DFT results

At the DFT (r2SCAN) level, the (110) surface of LaYAg2 intermetallic (space group Fm-3m) (d_slab = 10.4 Å) shows a work function of 3.00 eV.